Simulation summary

The W-Sn pair (W$_{\mathrm{Hf}}$–Sn$_{\mathrm{Hf}}$) in baddeleyite-type HfO$_{2}$ (charge state -2, total spin 1, approximate point group C1) was studied in DD-PBE0 on HSE06 geometries, where its total spin population on the Hf atoms equals 0.07 electrons, its total spin population on the O atoms equals 0.45 electrons, its total spin population on the Sn atoms equals 0.00 electrons and its total spin population on the W atoms equals 1.48 electrons.